| Compound | System | Theory | Remark | ¹⁷O NMR quadrupolar coupling parameter C_Q [MHz] | η<sub>Q</sub> |
|---|---|---|---|---|---|
| a-InGaZnO<sub>4</sub> at a low density of 4.75 g/cm³ | O atom (of a hydroxyl; neighbours Ga at 1.96 Å (which has 4 O), In at 2.20 Å (6 O), In at 2.49 Å (6 O); H at 0.982 Å; 0.98 Å from the defect) at interstitial H (charge +1; as a hydroxyl; nearest metals Zn at 2.4 Å, Ga at 2.5 Å, Ga at 2.6 Å, In at 2.8 Å and In at 3.0 Å) | LAK on r²SCAN geometries | such values missed their lab check; a learned potential made the glass; includes a lasting rearrangement of the glass | -5.40 | 0.66 |